DFT (r2SCAN) predicts that a-B2O3-SiO2-ZnO (31.8 mol% ZnO and 27.4 mol% B2O3, balance SiO2) (remark: a learned potential made the glass) has a static dielectric constant of 5.61. DFT (r2SCAN) gives amorphous Zn66W20Ge14 oxide (remark: a learned potential made the glass) a static dielectric constant of 12.8. DFT (r2SCAN) predicts that glassy SiAlON (25.8 at.% Si, 12.7 at.% Al, 43 at.% O and 18.4 at.% N) (remark: a learned potential made the glass) has a static dielectric constant of 6.58. DFT (r2SCAN) gives amorphous Al69Ba31 oxide (remark: a learned potential made the glass) a static dielectric constant of 10.8. DFT (r2SCAN) predicts that a-Se41Ge27Te20S12 (remark: a learned potential made the glass) has a static dielectric constant of 10.4. DFT (r2SCAN) predicts that a-Nb2O5-Ta2O5 (50 mol% Ta2O5, balance Nb2O5) (remark: a learned potential made the glass) has a static dielectric constant of 23.4. DFT (r2SCAN) predicts that a-Si0.79Al0.13Y0.08O1.05N0.56 (remark: a learned potential made the glass) has a static dielectric constant of 7.21. DFT (r2SCAN) gives a-Si0.57B0.31Al0.12O1.41N0.25 (remark: a learned potential made the glass) a static dielectric constant of 4.61.